| crystal | space group | system | theory | remark | result |
|---|---|---|---|---|---|
| ScO | Pmmn | - | DFT-r2SCAN | - | calculated density 3.52 g/cc; decomposition energy (negative if stable) 76 meV/atom; cohesive energy E_c 6.57 eV atom⁻¹; density of states at the Fermi energy 0.21 per eV per atom |
| thallium nickel selenide (TlNi₂Se₂) | I4/mmm | - | a learned potential, on slabs that it relaxed and DFT didn't | - | average surface energy of the equilibrium crystal shape from slabs relaxed with a machine-learned potential rather than DFT 0.48 J m⁻²; fractional contribution of the dominant facet family to the Wulff surface area, using MLFF-relaxed rather than DFT-relaxed slabs 54 %; equilibrium morphology flatness from MLFF-optimised slabs without DFT re-optimisation 1.52; equilibrium morphology elongation (slabs optimised with an ML potential, not with DFT) 1; ECS sphericity from MLFF-relaxed slabs without DFT relaxation 0.90 |
| Sc4Hf3O12 | P-1 | - | DFT-HSE06 | - | computed smallest direct gap 6.09 eV; bandgap calculated with spin–orbit coupling (SOC) 5.98 eV |
| lanthanum vanadium oxide (La₃VO₆) | Cmc2₁ | - | HSE06, on the structure from r2SCAN, of the electrons alone, at long wavelengths | - | optical birefringence 0.037; refractive index n 2.012 |
| Np-Ni compound NpNi₂ | Fd-3m | - | DFT-r2SCAN | - | calculated density 13.18 g/cc; decomposition energy (negative if stable) -35 meV/atom; cohesive energy E_c 4.86 eV atom⁻¹; density of states at the Fermi energy 0.49 per eV per atom |
| gadolinium antimonide (Gd₂Sb) | I4/mmm | - | r2SCAN+rVV10 | - | mean atomic volume 28.8 Å³/atom |
| lithium scandium bromide (LiScBr₄) | P2/c | - | r2SCAN+rVV10 | - | computed energy band gap 3.32 eV |
| Ac-Pt-Tl compound Ac₇Pt₅Tl | Cmcm | - | DFT-r2SCAN | - | mean atomic volume 32.9 Å³/atom |
| cubic dimagnesium silicide(331) surface | - | - | DFT-r2SCAN | - | surface energy γ 0.85 J m⁻² |
| Li₂O₆SnTe | Pnn2 | - | DFT-r2SCAN | - | calculated density 5.42 g/cc; decomposition energy (negative if stable) -12 meV/atom; cohesive energy E_c 4.31 eV atom⁻¹ |
| calcium metastannate (CaSnO₃) | R-3 | (01-12)-oriented surface | DFT-r2SCAN | - | surface energy γ 1.14 J m⁻² |
| lithium yttrium nickel germanide (LiYNi₂Ge₂) | Pmc2₁ | - | DFT-r2SCAN | - | net spin moment 0.00 μB/atom |
| Mn-Fe-Al compound MnFeAl | Pnma | - | DFT-r2SCAN | - | mean atomic volume 13.2 Å³/atom |
| sodium nickel oxide (Na₂Ni₇O₁₄) | P-1 | - | r2SCANh | - | enthalpy of formation -1.14 eV atom⁻¹ |
| Hf-Mo-Mn compound HfMoMn | Imma | - | DFT-r2SCAN | - | G 73 GPa; modulus of elasticity 191 GPa |
| Pd-Pt compound Pd₃Pt₂ | I4/mmm | - | DFT-PBEsol | - | G 63 GPa; modulus of elasticity 175 GPa |
| nickel gallium germanide (NiGaGe) | F-43m | - | DFT-r2SCAN | - | mean atomic volume 14.8 Å³/atom |
| AlB₂O₆Sc | R-3 | - | r2SCAN+rVV10, without spin-orbit coupling, averaged at 300 K, over all directions | - | average hole effective mass 2.04 mₑ |
| GaO₃Si(10-11) surface | P-31m | - | DFT-r2SCAN | about 0.7 eV less on a face of like energy | E_vac − E_CBM (semilocal DFT) 2.53 eV; IE (semilocal DFT) 7.11 eV |
| MnZrO3 | R-3 | elements: metals | r2SCAN+U | - | lowest formation energy of an A_B + B_A antisite defect pair 0.40 eV |
| Ca₆O₁₇P₄Sr | R-3m | - | TASK | - | computed min. direct gap minus E_g (TASK mGGA) 0.00 eV |
| CGeV₂ MAX phase | - | neutral carbon vacancy | DFT-r2SCAN | - | ΔM_tot per vacancy 0.00 μ_B |
| dysprosium bismuth telluride (Dy₅Bi₄Te) | I4/m | - | r2SCAN+rVV10 | - | G 40 GPa; modulus of elasticity 99 GPa |
| cadmium zinc telluride (Cd₂ZnTe₃) | Cc | tin substituting for tellurium | r2SCAN+rVV10, against HSE06's band edges | - | depth of the donor charge transition level from the CBM 1.61 eV |